Crystal & Method & d_min(N–Cu), adsorbate N to surface Cu [angstrom] & r_max(C–N), adsorbate-internal bonds [angstrom] & Carbon–carbon bond length in the adsorbate [angstrom] \\
\hline
CH3C(N)NCH2(ads) on Cu(111) & rev-vdW-DF2 & 1.93 & 1.43 & 1.50 \\